Simulation summary

Q: What does r²SCAN give for the Au_Pt defect (next to 2 Fe, 7 Pd and 3 Pt) in Fe₂Pt₅Pd₅ (space group C2/m) (1/15 substitution)?
A: The density of states within about 0.4 eV of the Fermi level is 0.765 states/eV per atom, the spin polarisation near the Fermi level is -19.90 %, the net spin moment of the cell is 30.21 μB and the largest spin moment on one atom is 3.566 μB.

Q: What does HSE06 give for the Cr_Fe defect (12-fold site) in Fe₆Ga₂N (space group P4/mmm) (1/24 substitution) (remark: doubtful: the run may have ended in a false, metastable or unconverged electronic or spin state)?
A: The net spin moment of the cell is 65.24 μB and the largest spin moment on one atom is 3.400 μB.

Q: What does PBEsol give for Hf substituting for Ca (14-fold site) in SrCa8Mg4 (space group C2/m) (1 in 16)?
A: The substitution energy is 2.07 eV.

Q: What does HSE06 give for the S_O defect (site 1 of 9) in TiO (space group Pm) (1/18 substitution)?
A: The density of states within about 0.4 eV of the Fermi level is 0.143 states/eV per atom.

Q: What does DD-RSH-CAM give for the Hg_Ga defect in ordered Ga₀.₅Al₀.₅BAs₂ (space group Amm2) (1/4 substitution) (remark: doubtful)?
A: The net spin moment of the cell is 0.000 μB and the largest spin moment on one atom is 0.000 μB.

Q: What does optB88-vdW give for the v_Zr (q = 0) defect in HfZrCGe (space group P6̄m2) (32-atom supercell)?
A: The density of states within about 0.4 eV of the Fermi level is 0.317 states/eV per atom.

Task: estimate the PBEsol result for a (101) film of CaY4Pt5 (about 10 Å thick ({510} on the underlying cubic axes)).
Answer: lattice constant a 3.454 Å, lattice constant b 17.62 Å, mean distance to the nearest neighbour 2.811 Å and height between the outermost atoms 8.947 Å

Q: What does PBEsol give for HfTi2Pt2NiAl3 (space group Amm2)?
A: The density of states within about 0.4 eV of the Fermi level is 0.563 states/eV per atom, the shear modulus (Hill average) is 72.11 GPa, the Young's modulus (Hill average) is 189.0 GPa, the highest zone-centre vibration of the computed cell is 345.5 cm⁻¹, the Poisson's ratio (Hill average) is 0.311 and the longitudinal speed of sound in a polycrystal is 5.233 km/s.

Q: What does vdW-DF-C09 give for the Sr_Ca defect in Ca₂RuIr₃Si₄ (space group P4̄m2) (1/8 substitution)?
A: The density of states within about 0.4 eV of the Fermi level is 0.456 states/eV per atom.

Q: What does vdW-DF-C09 give for the Sb_Te defect (2-fold site) in Ga₂Te₃ (space group I4₁md) (1/18 substitution)?
A: The net spin moment of the cell is 1 μB and the largest spin moment on one atom is 0.721 μB.

Q: What does AM05 give for the v_Bi (q = 0) defect in Cs₂Lu₂Bi₂S (space group I4/mmm) (35-atom simulation cell, with respect to the elemental phases) (remark: doubtful: it includes the strain energy of another functional's geometry)?
A: The formation energy is 1.98 eV.

Q: What does r²SCAN give for a neutral Ag vacancy (site 2 of 3) in CaAg6Al6 (space group C2/m) (26-atom cell, from the pure elements)?
A: The formation energy is 0.91 eV.

Task: estimate the r²SCAN result for the Hᵢ (q = 0) defect in YZr₅N₆ (space group C2/m) (36-atom supercell).
Answer: density of states within about 0.4 eV of the Fermi level 0.293 states/eV per atom

Experiment gives As2Te3 (C2/m) a formation enthalpy of -37.7 kJ/mol (monoclinic, 298.15 K).
Q: What does r2SCAN+D4 give for alpha-As2Te3 (space group C2/m) (remark: doubtful: it includes the strain energy of another functional's geometry)?
A: The formation energy is 0.00 eV per atom.

Q: What does LDA give for the In_Zn defect in SrZn₂P₂ (space group P3̄m1) (1/12 substitution) (remark: doubtful: it includes the strain energy of another functional's geometry)?
A: The substitution energy is 1.10 eV.

Q: What does r2SCAN+SOC give for Pb substituting for Zr in ZrTi2TaN4 (space group P2/m) (1 in 4)?
A: The substitution energy is 8.23 eV.

Q: What does evGW@r2SCAN give for the Nbᵢ (q = 0) defect in Ba₃MgTaNbO₉ (space group P3m1) (30-atom supercell)?
A: The calculated widest gap near the Fermi level is 1.851 eV and the calculated gap between filled and empty levels is 1.388 eV.

Task: estimate the PET-OMat-S (machine-learned potential) result for the (110) surface plane of fluorite PaO₂ (7.6 Å thick).
Answer: surface energy 1.08 J/m²

Task: estimate the PET-OMat-S (machine-learned potential) result for the (110) surface plane of Y₅Sc₄Rh₄ (space group I4/m) (8.3 Å thick).
Answer: surface energy 0.99 J/m²

Task: estimate the AM05 result for a neutral Mn vacancy (site 2 of 2) in Mn3O4 (space group I41/a) (28-atom cell, O-rich) (remark: doubtful: it includes the strain energy of another functional's geometry).
Answer: formation energy -2.12 eV

Task: estimate the PBEsol+D3(BJ) result for the (010) surface plane of Bi₃SeS₃ (space group P2₁/m) (9.6 Å thick).
Answer: work function 4.16 eV

Task: estimate the r²SCAN result for the v_Pt (q = 0) defect (4-fold site) in Y₂Pt₃CuGe₄ (space group P4̄m2) (30-atom simulation cell, with respect to the elemental phases).
Answer: formation energy 2.00 eV

Q: What does r²SCAN give for the Ta_Sc defect in Heusler ScNi₂In (1/8 substitution)?
A: The lattice constant a is 6.213 Å, the mean distance from the doped site to its 8 nearest neighbours is 2.586 Å and the change in volume per atom is -0.453 %.

Task: estimate the r²SCAN result for the (110) surface plane of Co₄Pt₅Zn (space group P4/mmm) (7.6 Å thick).
Answer: surface energy 2.04 J/m²